DFT results

Compound & Space group & Case & Functional & Remark & Specific surface energy [J m⁻²] \\
\hline
Mg2CdF6 & Pbcn & (010) slab & r²SCAN+rVV10 & - & 0.9 \\
tetragonal copper(II) chromite & I41/amd & (001) slab & r²SCAN+U & - & 1.3 \\
Ta4Co6Rh5Ir & I-4m2 & (211) slab & r²SCAN & - & 2.8 \\
Ba3SrO4 & Pm-3m & (110) slab & r²SCAN & - & 0.6 \\
HfMo7N12 & Cm & (023) slab & PBEsol & - & 1.9 \\
Ca24PdSn3O32 & Amm2 & (011) surface & r²SCAN & may be polar & 0.8 \\
Sr12Ge3SiO8 & P42/nmc & (001) surface & r²SCAN & may be polar & 0.9 \\
VRh4Cu3 & C2/m & (100) slab & r²SCAN & - & 2.0 \\
Zr2VSi2 & P4/mbm & (100) slab & r²SCAN & - & 2.1 \\
NbPtAl & Imma & (101) slab & r²SCAN & - & 2.3 \\
K2NbF7 & P21/c & (110) surface & r²SCAN & - & 0.3 \\
barium uranate & Pbcm & (102) slab & r²SCAN & - & 0.7 \\
Mg5Bi2Te2 & I-42d & (101) surface & r²SCAN+rVV10 & - & 0.6 \\
LiBaSrOsO6 & F-43m & (211) surface & r²SCAN & - & 0.9 \\
YSc2O4 & Cmcm & (001) slab & r²SCAN & - & 1.4 \\
CsAlTaSi2N5 & P3m1 & (0001) slab & r²SCAN+rVV10 & - & 0.1 \\
Al3RuO6 & C2 & (111) slab & r²SCAN & - & 1.9 \\
K2CuVSe4 & Fddd & (011) surface & r²SCAN+rVV10 & perhaps lowered by a distortion & 0.2 \\
Rb2Na & P63/mmc & (11-20) slab & r²SCAN+rVV10 & perhaps lowered by a distortion & 0.1 \\
K2Zn3O4 & C2/c & (110) slab & r²SCAN & - & 0.5 \\
Ru2TiSb & I4/mmm & (213) slab & r²SCAN & - & 1.5 \\
Mg2Rh2Al & I4/mmm & (001) slab & r²SCAN & - & 0.5 \\
YNi & Cmcm & (010) slab, no spin & r²SCAN & - & 0.9 \\
Ba2BiInS5 & Pnma & (010) surface & r²SCAN+rVV10 & - & 0.5 \\
Ra2Zr6N9 & P-31m & (0001) slab & r²SCAN & - & 0.2 \\
Li2Mg2Mo3O8 & Cm & (11-1) slab & PBEsol & may be polar & 1.1 \\
Ca4Sc2Ir3O4 & I4/mmm & (001) slab & r²SCAN & - & 0.7 \\
SrPd2As2 & P4/nmm & (111) surface & r²SCAN & - & 0.8 \\
Zn5In4Ga4S17 & I-4 & (211) slab & r²SCAN+rVV10 & may be polar & 0.7 \\
PbHf3O8 & P2 & (100) slab & r²SCAN & perhaps lowered by a distortion & 1.7 \\
Nb3WIr2Pt6 & C2 & (010) slab & r²SCAN & - & 2.5 \\
LiPb3SiSe4I3 & P63 & (11-20) slab & r²SCAN & - & 0.2 \\